Calculated properties

crystal	case	functional	remark	quadrupole coupling C_Q of ⁷¹Ga [MHz]	field-gradient asymmetry η
a-InGaZnO₄ at a low density of 5.53 g/cm³	Ga atom (bonded to 4 O; 3.92 Å from the defect) at interstitial H (charge +1; as a hydroxyl; nearest metals Ga at 2.4 Å, Ga at 2.5 Å, In at 2.7 Å, Ga at 2.8 Å and In at 3.5 Å)	r²SCAN	such values missed their lab check; a learned potential made the glass	-21.3	0.18